{"formula": "MoV (110) surface", "sg": "No. 221", "case": "slab thickness = 8.6 Å", "xc": "DFT-PBEsol", "E_surf [J/m²]": 2.96}
{"formula": "ScRhCuSi2", "sg": "I-4m2", "case": "(100) surface, 3.8 Å film", "xc": "HISS", "remark": "doubtful: it includes the strain energy of another functional's geometry", "E_surf [J/m²]": 1.77}